DFT results

r2SCAN meta-GGA gives the (10-10) surface plane of MnIr₃ in P6₃/mmc a surface formation energy of 2.43 J/m2. r2SCAN meta-GGA predicts that the (10-11) surface of MnAl6Si2 in P-62m has a surface formation energy of 1.10 J/m2.